BaMg2S3 (space group P-3m1) by vdW-DF-cx -> hole mass (harmonic mean over directions) 0.435 m_e
CsRb2YI6 (space group #146) by DFT-PBEsol (remark: doubtful) -> hole mass (harmonic mean over directions) 4.848 m_e
ordered Ga0.4Al0.6N (space group #44) by v2-sregTM (remark: doubtful) -> hole mass (harmonic mean over directions) 0.816 m_e
Ba3Cu2Cd2As4 (space group #164) by MVS -> hole mass (harmonic mean over directions) 0.221 m_e
Sr2Ca4TeS5 (space group #5) by DFT (r2SCAN) -> hole mass (harmonic mean over directions) 0.572 m_e, highest zone-centre vibration of the computed cell 255.1 cm⁻¹
Cs2Ag3H5 (space group #12) by DFT-PBEsol -> hole mass (harmonic mean over directions) 0.916 m_e
BaTaNO2 (space group P4mm) by DFT-PBEsol -> hole mass (harmonic mean over directions) 0.488 m_e, shear modulus (Hill average) 98.40 GPa, Young's modulus (Hill average) 242.4 GPa, elastic constant C11 366.3 GPa, elastic constant C12 111.3 GPa, elastic constant C13 94.61 GPa
ordered Mg0.5Cd0.25Zn0.25Se (space group #111) by DFT (r2SCAN) -> hole mass (harmonic mean over directions) 0.417 m_e